Calculated properties

Crystal & Case & Method & Remark & Transition-state H–H distance between the reacting atoms [Å] & r‡(Mo–N) for the reacting atoms [Å] & r‡(N–H) for the reacting atoms [Å] & r‡(Mo–H) for the reacting atoms [Å] \\
\hline
a-Si$_3$N$_4$ with 4.3 NH$_2$/nm² and 4.3 NH/nm² & reaction N-H* + MoCp2H2 → N-MoH(C5H5)2* + H2 (MoCp2H2 = bis(cyclopentadienyl)dihydridomolybdenum) at a full inhibitor layer of acetic acid (bound by AcOH + NH2* → C2H3O2* + NH3; 4.3 per nm²), A = 1.16 nm² per cell & r2SCAN+rVV10 & a spectator ligand has slipped on or left its metal; an unconfirmed saddle; one patch of a glass that a learned potential made; the slab has a lower form & 1.01 & 2.21 & 1.34 & 1.82 \\